Formula & System & Functional & Remark & Isotropic Mo-95 hyperfine coupling constant of the atom with the largest spin density, charge state +2 [MHz] \\
\hline
Mo_Al near the amorphous Al$_2$O$_3$/MoS$_2$ monolayer heterointerface & 5.0 Å from interface 1 in a-Al$_2$O$_3$, coordinated by 4 O & HSE06+D3(BJ) & one site in one model; this method missed its lab check & 103.0 \\